According to GGA-PBEsol, In<sub>2</sub>AlAs<sub>3</sub> (#8) has a ΔE<sub>f</sub> of -0.25 eV atom⁻¹.

According to SevenNet-0 (machine-learned potential), Fe<sub>8</sub>Rh<sub>3</sub>Pt<sub>2</sub>Ni<sub>3</sub> (#38) (remark: doubtful: it relaxed to a cell whose proportions differ from the given one's by over 8%) has a ΔE<sub>f</sub> of -0.08 eV atom⁻¹.